formula & symmetry & case & method & result \\
\hline
Mg$_3$Y$_3$AgCuZn & P3 & - & PBEsol & DOS near E$_F$ (about ±0.4 eV) 0.852 states/eV per atom \\
RuPdGa$_2$ & Fm$\bar{3}$m & neutral Pd on the Ga site, 32-atom cell & HSE12s & DOS near E$_F$ (about ±0.4 eV) 0.246 states/eV per atom \\
Co$_5$PtAl$_6$ & Cmmm & - & PBEsol & DOS near E$_F$ (about ±0.4 eV) 0.502 states/eV per atom; spin polarization near the Fermi level 22.16 %; highest spin magnetic moment among all atomic sites 0.354 Bohr magnetons \\
Hf$_2$Ta$_2$V$_3$C$_7$ & R$\bar{3}$m & - & PBEsol & DOS near E$_F$ (about ±0.4 eV) 0.415 states/eV per atom \\
2Ha-tantalum(IV) selenide & - & Ca dopant on a Ta site, 1 in 8 & r2SCAN+D3(BJ) & DOS near E$_F$ (about ±0.4 eV) 0.540 states/eV per atom \\
Ba$_3$SrMg$_8$ & P3m1 & neutral Sr on the Ba site (next to 3 Ba, 12 Mg and 1 Sr), 36-atom cell & PBEsol & DOS near E$_F$ (about ±0.4 eV) 0.811 states/eV per atom \\
Hf$_4$GaN$_2$ & P2$_1$/m & neutral vacant Hf site (3-fold site), 28-atom cell & r²SCAN & DOS near E$_F$ (about ±0.4 eV) 0.312 states/eV per atom \\
Pd5Ag2Bi & C2/m & neutral Ag-on-Pd antisite (next to 4 Ag, 2 Bi and 6 Pd), 32-atom cell & PBEsol & DOS near E$_F$ (about ±0.4 eV) 0.445 states/eV per atom \\
Sr2ZnIn2 & C2/m & Li substituting for Zn, 1 in 6 & r2SCAN+D3(BJ) & DOS near E$_F$ (about ±0.4 eV) 0.638 states/eV per atom \\
MoZn$_3$ & Pm$\bar{3}$m & neutral interstitial C, 32-atom cell & r2SCAN+SOC & DOS near E$_F$ (about ±0.4 eV) 0.265 states/eV per atom \\
Pd$_3$NiGa$_4$ & R3 & - & PBEsol & DOS near E$_F$ (about ±0.4 eV) 0.314 states/eV per atom; Voigt–Reuss–Hill shear modulus 58.59 GPa; Hill-averaged Young's modulus 156.4 GPa; C$_{11}$ 241.9 GPa; C$_{12}$ 124.3 GPa; C$_{13}$ 112.7 GPa \\
RhPdNiAl & F$\bar{4}$3m & - & AM05 & DOS near E$_F$ (about ±0.4 eV) 1.217 states/eV per atom; spin polarization near the Fermi level -43.09 %; highest spin magnetic moment among all atomic sites 0.576 Bohr magnetons \\
BaCu$_3$O$_4$ & Cmmm & Fe dopant on a Cu site (site 2 of 2), 1 in 12 & r²SCAN & DOS near E$_F$ (about ±0.4 eV) 0.153 states/eV per atom; spin polarization near the Fermi level 22.21 %; net spin magnetic moment per cell 6.8 Bohr magnetons; highest spin magnetic moment among all atomic sites 2.880 Bohr magnetons \\
W$_5$MoAl$_2$ & P$\bar{4}$m2 & - & revTPSS & DOS near E$_F$ (about ±0.4 eV) 0.408 states/eV per atom \\
LaCu$_2$Bi$_2$S$_2$O$_4$ & C2/m & Cl dopant on a S site, 1 in 8 & HSE06+D3(BJ) & DOS near E$_F$ (about ±0.4 eV) 0.210 states/eV per atom \\
rock-salt hafnium mononitride & Fm$\bar{3}$m & Cd dopant on a Hf site, 6.25% Cd & r²SCAN & DOS near E$_F$ (about ±0.4 eV) 0.277 states/eV per atom \\